Simulation summary

Zr3Ni4Ge4 [Immm, No. 71]; PBEsol+DMFT; largest long-lived d-shell local moment in the paramagnetic state 0.061 μB; max. instantaneous d moment 1.002 μB; quasiparticle mass renormalization 1.201
LuVAsO [Pmma, No. 51]; PBEsol+DMFT; largest long-lived d-shell local moment in the paramagnetic state 2.853 μB; max. instantaneous d moment 3.031 μB